Q: What does HSE06 on r²SCAN+rVV10 geometries give for MgO:Be (rock salt, 3 Be_Mg in 16 f.u.) (lowest arrangement found, stress-free) (remark: not checked against measurements)?
A: The formation energy from 0.812 MgO (rock salt) + 0.188 BeO (wurtzite) is 225.6 meV per formula unit.